Computed values

optB88-vdW//rev-vdW-DF2 gives *MoF6 → *MoF5 + *F on NH*-precovered Mo(110), 10.7 NH* nm⁻² (slab area 1.12 × 10⁻¹⁴ cm² per cell) (remark: the same calculation in rev-vdW-DF2 missed its lab check on clean surfaces' barriers; DFT didn't follow the whole path) an activation energy from the adsorbed reactant of 0.84 eV.